[r2SCAN shifted to the HSE06 gap + spin-orbit coupling] Cs5NpS6 (C2/m): principal refractive index at 589 nm (axis inclined 30° to c) = 2.18, refractive index for 589 nm light polarised parallel to the b-axis = 2.21, refractive index at 589 nm for light polarized at 50° to a = 2.23
[r2SCAN+rVV10 shifted to the HSE06 gap] TlScSe4 (P4/nbm): n(E ⊥ c) at 589 nm = 4.09, RI at 589 nm (along c) = 3.41
[r2SCAN+rVV10 shifted to the HSE06 gap] CsRbTiSe2S (C2/m, #12): refractive index for 589 nm light polarised parallel to the b-axis = 2.16, refractive index at 589 nm for light polarized at 9° to a = 2.27, refractive index at 589 nm approximately along c* = 2.40
[r2SCAN+rVV10 shifted to the HSE06 gap] YBi3S6 (P21/m): refractive index at 589 nm approximately along c* = 3.56, refractive index for 589 nm light polarised parallel to the b-axis = 3.57, refractive index at 589 nm for light polarized at 8° to a = 3.66
[r2SCAN shifted to the HSE06 gap + spin-orbit coupling] CsRb2NpO5 (Immm, #71): index of refraction for a-polarized light (589 nm) = 1.92, refractive index for 589 nm light polarised parallel to the b-axis = 1.89, RI at 589 nm (along c) = 1.91
[r2SCAN+rVV10 shifted to the HSE06 gap] K(O2)F2 (C2/m): refractive index for 589 nm light polarised parallel to the b-axis = 1.49, refractive index at 589 nm for light polarized at 46° to a = 1.62, principal refractive index at 589 nm (axis inclined 35° to c) = 3.92
[r2SCAN shifted to the HSE06 gap + spin-orbit coupling] CsCaBi (P4/nmm): n(E ⊥ c) at 589 nm = 3.44, RI at 589 nm (along c) = 3.41
[r2SCAN+rVV10 shifted to the HSE06 gap] barium hexaselenohypodiphosphate (R-3, #148): n(E ⊥ c) at 589 nm = 2.87, RI at 589 nm (along c) = 2.48
[r2SCAN+rVV10 shifted to the HSE06 gap] TlSbH2F8 (C2/m, #12): refractive index for 589 nm light polarised parallel to the b-axis = 1.50, refractive index at 589 nm for light polarized at 4° to a = 1.51, refractive index at 589 nm approximately along c* = 1.55
[r2SCAN+rVV10 shifted to the HSE06 gap] rhodium(III) bromide (P-31c, #163): n(E ⊥ c) at 589 nm = 2.84, RI at 589 nm (along c) = 2.64
[r2SCAN+rVV10 shifted to the HSE06 gap] C15H16N4O4 (C2221, #20): index of refraction for a-polarized light (589 nm) = 2.07, refractive index for 589 nm light polarised parallel to the b-axis = 1.90, RI at 589 nm (along c) = 2.12
[r2SCAN shifted to the HSE06 gap] NaCuMgS2 (P2/c, #13): refractive index at 589 nm for light polarized at 5° to a = 2.13, refractive index at 589 nm approximately along c* = 2.17, refractive index for 589 nm light polarised parallel to the b-axis = 2.22
[r2SCAN shifted to the HSE06 gap + spin-orbit coupling] NaBiSn2Br8 (P2/m): refractive index for 589 nm light polarised parallel to the b-axis = 2.59, refractive index at 589 nm for light polarized at 23° to a = 3.02, principal refractive index at 589 nm (axis inclined 22° to c) = 3.14
[r2SCAN+U+rVV10 shifted to the HSE06 gap] Mn2F7 (P-1): principal refractive index at 589 nm (axis inclined 38° to c) = 1.58, refractive index at 589 nm for light polarized at 46° to a = 1.64, refractive index at 589 nm for light polarized at 32° to b = 1.76
[r2SCAN+rVV10 shifted to the HSE06 gap] K3Ga3As4 (Pnna): index of refraction for a-polarized light (589 nm) = 3.55, refractive index for 589 nm light polarised parallel to the b-axis = 3.13, RI at 589 nm (along c) = 3.48
[r2SCAN+rVV10 shifted to the HSE06 gap] C11H6F5NO2 (P-1, #2): refractive index at 589 nm for light polarized at 18° to a = 1.47, RI (λ = 589 nm, close to the ac-plane normal) = 1.80, principal refractive index at 589 nm (axis inclined 18° to c) = 2.10
[r2SCAN+rVV10 shifted to the HSE06 gap] Ba2GeO2Te2 (P21/m, #11): refractive index for 589 nm light polarised parallel to the b-axis = 2.39, refractive index at 589 nm normal to the bc plane = 2.45, RI at 589 nm (along c) = 3.33
[r2SCAN shifted to the HSE06 gap] Sr2Bi2O5 (Pnma): index of refraction for a-polarized light (589 nm) = 2.09, refractive index for 589 nm light polarised parallel to the b-axis = 2.15, RI at 589 nm (along c) = 2.22
[r2SCAN shifted to the HSE06 gap] KY(CN2)2 (Pbcn, #60): index of refraction for a-polarized light (589 nm) = 2.24, refractive index for 589 nm light polarised parallel to the b-axis = 1.72, RI at 589 nm (along c) = 1.68
[r2SCAN+rVV10 shifted to the HSE06 gap] Zn2TeSe (I-42d): n(E ⊥ c) at 589 nm = 2.84, RI at 589 nm (along c) = 2.86
[r2SCAN+U shifted to the HSE06 gap] Ca3V2Si3O12 (P-1, #2): principal refractive index at 589 nm (axis inclined 28° to c) = 1.82, refractive index at 589 nm for light polarized at 30° to b = 1.83, refractive index at 589 nm for light polarized at 24° to a = 1.84
[r2SCAN+rVV10 shifted to the HSE06 gap] C11H11N5O4 (P-1): refractive index at 589 nm for light polarized at 40° to a = 1.54, refractive index at 589 nm for light polarized at 26° to b = 1.95, principal refractive index at 589 nm (axis inclined 36° to c) = 2.18
[r2SCAN shifted to the HSE06 gap] AgZnF5 (P-1, #2): refractive index at 589 nm for light polarized at 38° to b = 1.65, refractive index at 589 nm for light polarized at 46° to a = 2.11, refractive index at 589 nm for light polarized at 44° to a = 2.48
[r2SCAN shifted to the HSE06 gap] KTbMo2O8 (Pbcn, #60): index of refraction for a-polarized light (589 nm) = 2.00, refractive index for 589 nm light polarised parallel to the b-axis = 1.99, RI at 589 nm (along c) = 1.98
[r2SCAN+U shifted to the HSE06 gap] Mn3SnO8 (R-3m, #166): n(E ⊥ c) at 589 nm = 2.41, RI at 589 nm (along c) = 2.31
[r2SCAN shifted to the HSE06 gap] RbMgInO3 (Cmcm, #63): index of refraction for a-polarized light (589 nm) = 1.84, refractive index for 589 nm light polarised parallel to the b-axis = 1.83, RI at 589 nm (along c) = 1.83
[r2SCAN+rVV10 shifted to the HSE06 gap] C4H4AgF4N2NbO (Cmce, #64): index of refraction for a-polarized light (589 nm) = 1.84, refractive index for 589 nm light polarised parallel to the b-axis = 1.71, RI at 589 nm (along c) = 1.81
[r2SCAN shifted to the HSE06 gap] Hf2N2S (Immm): index of refraction for a-polarized light (589 nm) = 2.93, refractive index for 589 nm light polarised parallel to the b-axis = 2.65, RI at 589 nm (along c) = 2.53
[r2SCAN+U shifted to the HSE06 gap] iron vanadate (I-4, #82): n(E ⊥ c) at 589 nm = 1.86, RI at 589 nm (along c) = 1.88
[r2SCAN shifted to the HSE06 gap] K3Nd(PO4)2 (P21/m, #11): refractive index at 589 nm for light polarized at 22° to a = 1.65, refractive index for 589 nm light polarised parallel to the b-axis = 1.66, principal refractive index at 589 nm (axis inclined 23° to c) = 1.67
[r2SCAN shifted to the HSE06 gap] K2BeS2 (Ibam, #72): index of refraction for a-polarized light (589 nm) = 1.95, refractive index for 589 nm light polarised parallel to the b-axis = 1.95, RI at 589 nm (along c) = 2.00
[r2SCAN shifted to the HSE06 gap] NaCu2H3S2O10 (C2/m): principal refractive index at 589 nm (axis inclined 25° to c) = 1.63, refractive index for 589 nm light polarised parallel to the b-axis = 1.67, refractive index at 589 nm for light polarized at 54° to a = 1.76 [observed: refractive index 1.655 (natrochalcite, at 589 nm)]